Simulation summary

KZr11N12 (P-3m1) by DFT (r2SCAN) → formation energy from the elements -1.83 eV atom⁻¹
HgCd5O6 (C2/m) by QSGW → minimum vertical gap E_g,dir in qsGW 1.20 eV